Relaxed structures from a DFT study of the reaction CH3CH2OH* → CH2CH2OH* + H* on Ir(111) precovered with 3.1 acac per nm²

They can include metastable forms and reference structures, such as a clean host or a free molecule. Learned potentials proposed many of the starting structures, and made any amorphous part.

A slab (C25H35Ir150O10), relaxed in rev-vdW-DF2 with the first 100 atoms held:
220
Lattice="13.643 0 0 -6.8215 11.8152 0 0 0 30" pbc="T T F"
Ir 1.364 0.788 6
Ir 4.093 0.788 6
Ir 6.821 0.788 6
Ir 9.55 0.788 6
Ir 12.279 0.788 6
Ir 0 3.151 6
Ir 2.729 3.151 6
Ir 5.457 3.151 6
Ir 8.186 3.151 6
Ir 10.914 3.151 6
Ir -1.364 5.514 6
Ir 1.364 5.514 6
Ir 4.093 5.514 6
Ir 6.822 5.514 6
Ir 9.55 5.514 6
Ir -2.729 7.877 6
Ir 0 7.877 6
Ir 2.729 7.877 6
Ir 5.457 7.877 6
Ir 8.186 7.877 6
Ir -4.093 10.24 6
Ir -1.364 10.24 6
Ir 1.364 10.24 6
Ir 4.093 10.24 6
Ir 6.822 10.24 6
Ir 0 0 8.228
Ir 2.729 0 8.228
Ir 5.457 0 8.228
Ir 8.186 0 8.228
Ir 10.914 0 8.228
Ir -1.364 2.363 8.228
Ir 1.364 2.363 8.228
Ir 4.093 2.363 8.228
Ir 6.822 2.363 8.228
Ir 9.55 2.363 8.228
Ir -2.729 4.726 8.228
Ir 0 4.726 8.228
Ir 2.729 4.726 8.228
Ir 5.457 4.726 8.228
Ir 8.186 4.726 8.228
Ir -4.093 7.089 8.228
Ir -1.364 7.089 8.228
Ir 1.364 7.089 8.228
Ir 4.093 7.089 8.228
Ir 6.821 7.089 8.228
Ir -5.457 9.452 8.228
Ir -2.729 9.452 8.228
Ir 0 9.452 8.228
Ir 2.729 9.452 8.228
Ir 5.457 9.452 8.228
Ir 0 1.575 10.456
Ir 2.729 1.575 10.456
Ir 5.457 1.575 10.456
Ir 8.186 1.575 10.456
Ir 10.914 1.575 10.456
Ir -1.364 3.938 10.456
Ir 1.364 3.938 10.456
Ir 4.093 3.938 10.456
Ir 6.822 3.938 10.456
Ir 9.55 3.938 10.456
Ir -2.729 6.301 10.456
Ir 0 6.301 10.456
Ir 2.729 6.301 10.456
Ir 5.457 6.301 10.456
Ir 8.186 6.301 10.456
Ir -4.093 8.665 10.456
Ir -1.364 8.665 10.456
Ir 1.364 8.665 10.456
Ir 4.093 8.665 10.456
Ir 6.821 8.665 10.456
Ir -5.457 11.027 10.456
Ir -2.729 11.027 10.456
Ir 0 11.027 10.456
Ir 2.729 11.027 10.456
Ir 5.457 11.027 10.456
Ir 1.364 0.788 12.684
Ir 4.093 0.788 12.684
Ir 6.821 0.788 12.684
Ir 9.55 0.788 12.684
Ir 12.279 0.788 12.684
Ir 0 3.151 12.684
Ir 2.729 3.151 12.684
Ir 5.457 3.151 12.684
Ir 8.186 3.151 12.684
Ir 10.914 3.151 12.684
Ir -1.364 5.514 12.684
Ir 1.364 5.514 12.684
Ir 4.093 5.514 12.684
Ir 6.822 5.514 12.684
Ir 9.55 5.514 12.684
Ir -2.729 7.877 12.684
Ir 0 7.877 12.684
Ir 2.729 7.877 12.684
Ir 5.457 7.877 12.684
Ir 8.186 7.877 12.684
Ir -4.093 10.24 12.684
Ir -1.364 10.24 12.684
Ir 1.364 10.24 12.684
Ir 4.093 10.24 12.684
Ir 6.822 10.24 12.684
Ir 2.735 0.001 14.889
Ir -1.368 2.367 14.894
Ir 1.378 2.358 14.899
Ir 4.096 2.359 14.926
Ir 6.813 2.358 14.905
Ir 9.561 2.362 14.9
Ir -2.722 4.724 14.915
Ir -0.005 4.739 14.898
Ir 2.747 4.746 14.915
Ir 5.464 4.721 14.937
Ir 8.191 4.717 14.941
Ir -1.353 7.107 14.909
Ir 1.361 7.098 14.896
Ir 6.809 7.091 14.911
Ir 9.543 7.092 14.889
Ir 2.723 9.439 14.936
Ir 5.447 9.435 14.906
Ir 8.164 9.434 14.889
Ir -2.726 9.453 14.932
Ir -0.008 9.46 14.935
Ir -1.371 11.811 14.899
Ir 1.373 11.79 14.919
Ir 4.096 11.802 14.929
Ir 6.813 11.802 14.882
Ir 4.105 7.077 14.952
Ir 0.022 1.588 17.046
Ir 8.194 1.574 17.027
Ir 1.351 3.926 17.026
Ir -5.453 11.022 17.032
Ir 2.703 1.588 17.12
Ir 10.92 1.595 17.116
Ir 4.096 3.914 17.114
Ir 6.837 3.893 17.096
Ir -1.343 3.985 17.097
Ir 9.571 3.965 17.128
Ir -2.742 6.319 17.063
Ir 2.719 6.287 17.088
Ir 8.202 6.356 17.083
Ir -1.417 8.644 17.12
Ir -4.14 8.656 17.075
Ir 1.332 8.667 17.128
Ir 4.091 8.669 17.116
Ir -2.776 11.027 17.127
Ir 0.027 11.049 17.094
Ir 2.735 11.034 17.125
Ir 5.519 11.082 17.064
Ir 5.479 1.524 17.188
Ir 0.032 6.294 17.203
Ir 5.483 6.286 17.188
Ir 6.79 8.705 17.304
O 5.853 10.84 19.046
C 5.601 0.568 19.137
O 2.255 6.218 19.06
C 0.945 6.655 19.143
O -0.139 11.52 19.063
O 2.623 1.398 19.232
C 11.096 1.743 19.238
O -1.135 3.683 19.183
O 3.997 4.043 19.212
O 6.982 4.03 19.212
C 1.006 8.223 19.174
O -1.325 8.726 19.23
C 4.421 8.967 19.163
C 5.906 9.453 19.191
O 2.877 10.851 19.232
C -2.521 11.508 19.169
O 9.628 3.649 19.263
C 5.517 5.917 19.316
C -1.271 2.454 19.497
C 6.815 5.238 19.569
H 11.125 0.75 19.693
H 4.271 8.024 19.707
H -2.309 10.587 19.73
C 3.201 0.421 19.783
C 9.977 2.549 19.755
C 4.455 5.016 19.845
H 1.887 8.481 19.783
C -0.201 8.753 19.799
C 3.57 9.993 19.828
H 5.517 6.852 19.879
H 8.103 6.865 20.14
H 6.671 2.105 20.2
H 7.813 9.256 20.192
H -0.218 0.771 20.31
C 5.769 1.499 20.323
H 0.37 4.916 20.264
C 0.274 6.003 20.338
H 4.911 2.176 20.427
H 0.691 2.328 20.351
H -0.797 6.248 20.395
C 6.743 9.15 20.428
C -0.293 1.857 20.465
H 8.729 5.236 20.519
C 7.832 5.86 20.488
H 8.759 1.119 20.716
H 6.569 8.147 20.83
C 9.282 2.053 20.988
H -4.554 10.889 21.136
C 2.77 0.055 21.174
H 5.868 0.894 21.247
C -0.157 9.265 21.207
H 6.492 9.88 21.22
H 0.292 10.272 21.165
C 4.03 5.175 21.276
H 0.777 6.343 21.265
C 3.575 10.076 21.332
H 8.554 2.785 21.356
H -0.668 2.038 21.493
H 3.175 4.523 21.491
H 7.398 5.961 21.501
H 3.755 6.222 21.469
H 2.078 0.797 21.589
H -1.169 9.344 21.624
H 4.458 10.664 21.639
H 2.675 10.588 21.698
H 10.014 1.803 21.773
H 0.473 8.629 21.845
H 3.664 9.082 21.792
H -3.174 11.758 21.828
H 4.872 4.919 21.944
